First-principles data

GGA-PBEsol run on Sr2Mn2OTe2F2 [I4/mmm], -1.5% uniaxial strain along [110] finished: computed band gap = 0.00 eV